DFT results

Compound; Symmetry; Functional; CIE 1976 lightness; a* value; CIELAB b* (+ yellow, − blue); C*ab
ScZrZn2 intermetallic; P4/mmm, tetragonal; r2SCAN; 78; 0.00; 2; 2